Computed values

Crystal	Case	Theory	Remark	Minimum Ti–Si bond length [angstrom]	Ti-Si bond length (max) [angstrom]	Ti(surface)-O(adsorbate) bond distance [angstrom]
pristine C54 TiSi$_2$(001)	surface Ti atom (bonded to 7 Si, and to O of the adsorbate; level with the adsorbate-free surface's top heavy atom) beside intact adsorbed HCHO, surface coverage 0.64 nm⁻²	r²SCAN+rVV10	the thin slab distorts; the surface is metastable, as it has a lower form	2.56	2.96	2.24